First-principles data

crystal	symmetry	functional	result
YBaS2	P6_3/mmc	r2SCAN	mass density 4.65 g/cc; energy above the lowest-energy combination of other phases 33 meV per atom; cohesive energy Ec 5.33 eV/atom; DOS(EF) 0.43 per eV per atom
rhombohedral YOCl	-	r²SCAN+D4	magnetic moment 0.00 μB/atom